Computed values

With RPBE-D3//r²SCAN+rVV10, we obtain for Zr(NEtMe)4 adsorbed on GaN(0001), with NH2 on three in four of the top Ga atoms and NH3 on the rest (undissociated, 0.95 molecules/nm²) (remark: not checked against measurements; the slab has an unscreened polarization field) an adsorption energy (negative if bound) of -0.91 eV.

With RPBE//r²SCAN+rVV10, we obtain for the reaction Mg* + F* + CF3COOH(g) → Mg(CF3COO)* + HF(g) at a top Mg atom (originally bonded to 5 F) on (110) MgF2 (1.58 nm² surface cell) (remark: not checked against measurements) a reaction energy of the ligand's uptake of 0.11 eV.